Computed values

Crystal, Space group, System, Method, Remark, Result, lab value
BaSi2-type SrGe2, -, "calcium atom occupying a strontium lattice site (CaSr) (9-fold site), 1 in 8", DFT-PBEsol, -, calculated widest gap near the Fermi level 0.212 eV; calculated gap between filled and empty levels 0.212 eV, -
Mg4Zr5, I4/mmm, "(100)-oriented surface, 18.8 Å film", DFT (LDA), doubtful: it includes the strain energy of another functional's geometry, surface energy 1.7 J/m², -
CuAl2-type FeSn2, -, -, DFT-HSE06, not the ground state, density of states within about 0.4 eV of the Fermi level 0.355 states/eV per atom; spin polarisation near the Fermi level -0.76 %; largest spin moment on one atom 2.953 μB, "ordered moment = 1.64 μB (C16 (CuAl2 type), for Fe, 5 K)"
In2TeS5, P1, -, DFT-r2SCAN, -, shear modulus (Hill average) 8.64 GPa; Young's modulus (Hill average) 22.28 GPa; Poisson's ratio (Hill average) 0.289; longitudinal speed of sound in a polycrystal 2.801 km/s; transverse speed of sound in a polycrystal 1.526 km/s; elastic Debye temperature 165.1 K, -